Computed values

1. orthorhombic MgNi5P2(010) surface [Immm], film 9.6 angstroms in thickness: DFT (r2SCAN) density of electronic states g(E) within roughly 0.2 eV on either side of the Fermi level 0.490 states/eV per atom
2. MnRuCoSi [F-43m]: TM density of electronic states g(E) within roughly 0.2 eV on either side of the Fermi level 0.471 states/eV per atom, mean Fermi speed 1.679 10⁵ m/s, spin polarization near the Fermi level 98.19 %, largest atomic spin magnetic moment 2.885 Bohr magnetons
3. tetragonal Ge2MnPdSr [I-4m2]: rev-vdW-DF2 density of electronic states g(E) within roughly 0.2 eV on either side of the Fermi level 0.543 states/eV per atom, spin polarization near the Fermi level 14.25 %, largest atomic spin magnetic moment 3.052 Bohr magnetons
4. rhombohedral Ba2Pt(11-20) surface [R-3m], film 9.0 angstroms in thickness: DFT (PBEsol) density of electronic states g(E) within roughly 0.2 eV on either side of the Fermi level 0.619 states/eV per atom
5. PdF4 [Cmce], sheet, 3 layers: MS1 density of electronic states g(E) within roughly 0.2 eV on either side of the Fermi level 0.361 states/eV per atom
6. CoFe2Mn, (11-20)-oriented film, ~7 Å thick, outermost Mn replaced by Pd: DFT (PBEsol) (remark: doubtful) density of electronic states g(E) within roughly 0.2 eV on either side of the Fermi level 1.234 states/eV per atom, spin polarization near the Fermi level -10.65 %, largest atomic spin magnetic moment 2.755 Bohr magnetons
7. monoclinic Sc2Y3(001) surface [C2/c], film 4.1 angstroms in thickness: hybrid DFT (HSE06) density of electronic states g(E) within roughly 0.2 eV on either side of the Fermi level 1.096 states/eV per atom
8. La2Ir2Ni [Immm]: DFT (PBEsol) density of electronic states g(E) within roughly 0.2 eV on either side of the Fermi level 0.509 states/eV per atom, arithmetic mean of the Voigt and Reuss shear moduli 26.32 GPa, Hill-averaged Young's modulus 73.76 GPa, VRH Poisson's ratio 0.401, isotropic aggregate VP 3.682 km/s, transverse acoustic velocity vT in polycrystalline form 1.496 km/s
9. tetragonal Ca2Mg3Y(110) surface [P4/mmm], film 10.8 angstroms in thickness: DFT (PBEsol) density of electronic states g(E) within roughly 0.2 eV on either side of the Fermi level 1.011 states/eV per atom
10. trigonal AgCu2Ru(11-20) surface [P3m1], film 8.0 angstroms in thickness: DFT (LDA) density of electronic states g(E) within roughly 0.2 eV on either side of the Fermi level 0.798 states/eV per atom
11. tetragonal CoRuSc6(100) surface [I4/mmm], film 8.9 angstroms in thickness: DFT (PBEsol) density of electronic states g(E) within roughly 0.2 eV on either side of the Fermi level 1.387 states/eV per atom, spin polarization near the Fermi level 9.38 %, largest atomic spin magnetic moment 0.231 Bohr magnetons
12. tetragonal H2PdZr2 [I4/mmm]: DFT (LDA) density of electronic states g(E) within roughly 0.2 eV on either side of the Fermi level 0.681 states/eV per atom
13. Ag3Cu4 [R-3m]: DFT (PBEsol) density of electronic states g(E) within roughly 0.2 eV on either side of the Fermi level 0.285 states/eV per atom, arithmetic mean of the Voigt and Reuss shear moduli 39.06 GPa, Hill-averaged Young's modulus 107.2 GPa, C11 209.1 GPa, C12 117.5 GPa, C13 99.04 GPa
14. orthorhombic Co3Si(110) surface [Cmcm], film 14.2 angstroms in thickness: DFT (PBEsol) density of electronic states g(E) within roughly 0.2 eV on either side of the Fermi level 0.755 states/eV per atom, spin polarization near the Fermi level -30.02 %, largest atomic spin magnetic moment 1.579 Bohr magnetons
15. trigonal Pd2Y3Zn(10-10) surface [P-3m1], film 4.3 angstroms in thickness: hybrid DFT (HSE06) density of electronic states g(E) within roughly 0.2 eV on either side of the Fermi level 0.666 states/eV per atom
16. tetragonal Ag2BaSn2 [I4/mmm]: r2SCAN+SOC density of electronic states g(E) within roughly 0.2 eV on either side of the Fermi level 0.353 states/eV per atom